crystal	space group	functional	result
BiFeYLa2	P4/mmm	r²SCAN+rVV10	spectral position of the reflectivity minimum 480 nm; reflectivity at the dip 44 %
GaSBr7	Pc	r²SCAN+rVV10	first-neighbor distance r(S–Br) 2.22 Å; first-neighbor distance r(Ga–Br) 2.32 Å